Calculated properties

Formula  Symmetry  Case  Functional  Remark  Result  experimental value
Ba3 Nb1 O7 Rh1  I4mm  biaxial ε∥ = +2.4%, (100) plane  GGA-PBEsol  doubtful  DOS near EF (about ±0.4 eV) 0.230 states/eV per atom  -
ordered PtNi₃Ge₀.₅Si₃.₅  Pm  biaxial ε∥ = -1%, (001) plane  r²SCAN  -  DOS near EF (about ±0.4 eV) 0.289 states/eV per atom; energy relative to the unstrained structure 2.548 meV atom⁻¹; ⟨σ∥⟩ (tension positive) -3.090 GPa  -
Cu5 W1  P6₃22  -  LDA  doubtful: the average over energy may be far from the value at the Fermi level itself, and can even change the other way  DOS near EF (about ±0.4 eV) 0.666 states/eV per atom  -
Co1 Ni1 Si4  R3̄m  biaxial ε∥ = -1%, (101̄0) plane  LDA  -  DOS near EF (about ±0.4 eV) 0.205 states/eV per atom  -
ordered Hf₀.₅Zr₀.₅As₂  Pmn2₁  biaxial ε∥ = -3%, (100) plane  GGA-PBE  -  DOS near EF (about ±0.4 eV) 0.175 states/eV per atom  -
W2V2Ge3Si5  Pm  -  MS2  -  DOS near EF (about ±0.4 eV) 0.317 states/eV per atom  -
Fe2 Mn1 Ni7 Pt2  Pmm2  -  GGA-PBE  -  DOS near EF (about ±0.4 eV) 0.804 states/eV per atom; spin polarization around the Fermi energy -38.28 %; maximum spin magnetic moment on a single atom 3.481 μ_B  -
NbV3O8  Cm  spins alternating (010) planes  GGA-PBE  -  DOS near EF (about ±0.4 eV) 0.422 states/eV per atom; maximum spin magnetic moment on a single atom 0.986 μ_B  -
ScMn2AlC  P4/mmm  spins ferromagnetic  LDA  -  DOS near EF (about ±0.4 eV) 0.804 states/eV per atom; spin polarization around the Fermi energy -8.65 %; maximum spin magnetic moment on a single atom 1.165 μ_B  -
Co3 Ni3 S3 Sn4 Te1  Cm  -  GGA-PBE  -  DOS near EF (about ±0.4 eV) 0.656 states/eV per atom  -
Fe2 Mn1 Ni5 Pd4  Pmm2  biaxial ε∥ = +1.2%, (100) plane  r²SCAN  -  DOS near EF (about ±0.4 eV) 0.558 states/eV per atom; spin polarization around the Fermi energy -49.65 %; maximum spin magnetic moment on a single atom 3.958 μ_B  -
Al11 Ti3 W2  P4mm  -  GGA-PBE  -  DOS near EF (about ±0.4 eV) 0.402 states/eV per atom  -
Co2SiO4  Fd-3m  -  BLYP  -  DOS near EF (about ±0.4 eV) 0.587 states/eV per atom; spin polarization around the Fermi energy -99.41 %; maximum spin magnetic moment on a single atom 2.541 μ_B  Co2SiO4 (Pnma): ordered moment 3.87 μB (single crystal, for Co, 2.5 K, Co1 (4a) site, neutron diffraction)
C1 Cr1 N1 Ti1  Cm  biaxial ε∥ = +0.75%, (001) plane  r2SCAN+rVV10  -  DOS near EF (about ±0.4 eV) 0.150 states/eV per atom; maximum spin magnetic moment on a single atom 2.318 μ_B  -
Mo1 Ni6 Si6  P6/mmm  -  r2SCAN+rVV10  -  DOS near EF (about ±0.4 eV) 0.397 states/eV per atom  -
ordered CoNiSi₀.₅Ge₀.₅  Pm  under uniaxial strain of -0.75% in the [001] direction  revPBE  -  DOS near EF (about ±0.4 eV) 0.744 states/eV per atom  -
VWMo2Si8  I-4m2  -  GGA-PBEsol  doubtful: the average over energy may be far from the value at the Fermi level itself, and can even change the other way  DOS near EF (about ±0.4 eV) 0.262 states/eV per atom  -
Ag1 Au2 Cu1 Sn2  Cmcm  (001)-plane biaxial strain: +2.4%, cell clamped out of plane  GGA-PBEsol  -  DOS near EF (about ±0.4 eV) 0.347 states/eV per atom; ⟨σ∥⟩ (tension positive) 4.940 GPa  -
Zr2Fe3Ge  P63/mmc  -3.6% biaxial strain in the (0001) plane, other dimensions held  r²SCAN  -  DOS near EF (about ±0.4 eV) 0.438 states/eV per atom; spin polarization around the Fermi energy 4.52 %; maximum spin magnetic moment on a single atom 2.072 μ_B  -
Fe2 Pd1 Pt1  P4/mmm  AFM, alternating (001) planes  PW91  -  DOS near EF (about ±0.4 eV) 0.941 states/eV per atom; maximum spin magnetic moment on a single atom 2.903 μ_B  -
C5 Ge3 Si7 Sn1  Pm  biaxial ε∥ = +0.75%, (010) plane  GGA-PBEsol  -  DOS near EF (about ±0.4 eV) 0.201 states/eV per atom; energy relative to the unstrained structure 1.270 meV atom⁻¹; ⟨σ∥⟩ (tension positive) 2.044 GPa  -
Mo1 Si8 V1 W2  P2/m  -  GGA-PBE  -  DOS near EF (about ±0.4 eV) 0.257 states/eV per atom  -
As1 Bi2 Cl1 Y2  P3m1  in the Y₂Bi₂PCl lattice  PBE+D3(BJ)  -  DOS near EF (about ±0.4 eV) 0.663 states/eV per atom  -
NaCl-type InP  -  -  PBE+rVV10L  -  DOS near EF (about ±0.4 eV) 0.469 states/eV per atom  -
ordered W₀.₅Mo₀.₅SeTe  P2₁/m  -  PBE+D3(BJ)  -  DOS near EF (about ±0.4 eV) 0.308 states/eV per atom  -
C4 Hf3 Si2 W3  P3m1  -  GGA-PBEsol  -  DOS near EF (about ±0.4 eV) 0.445 states/eV per atom  -
Nb1 S8 W3  Pmm2  in the NbW₃Se₈ lattice  rev-vdW-DF2  doubtful  DOS near EF (about ±0.4 eV) 0.224 states/eV per atom  -
Mo2 N4 Ta1 W1  P3m1  under uniaxial strain of +1% in the [0001] direction  GGA-PBEsol  -  DOS near EF (about ±0.4 eV) 0.416 states/eV per atom; energy relative to the unstrained structure 2.246 meV atom⁻¹; uniaxial stress σ (positive in tension) 7.284 GPa  -
Hf1 Mo1 O4  P2₁  -  GGA-PBEsol  -  DOS near EF (about ±0.4 eV) 0.392 states/eV per atom  -
C1 Nb3 O2  P3̄m1  -  LDA  -  DOS near EF (about ±0.4 eV) 0.448 states/eV per atom  -
ZrTa6C7  R-3m  at 4 GPa  GGA-PBEsol  -  DOS near EF (about ±0.4 eV) 0.292 states/eV per atom  -
Mn3Fe9Co4  Pmmm  +1.5% uniaxial strain along [001]  GGA-PBEsol  -  DOS near EF (about ±0.4 eV) 0.979 states/eV per atom; spin polarization around the Fermi energy 19.36 %; maximum spin magnetic moment on a single atom 2.492 μ_B  -